At the r2SCAN+D4, averaged at 300 K level, CdO4Sb2 (C2/m) shows a direction-averaged hole mass of 1.22 m0.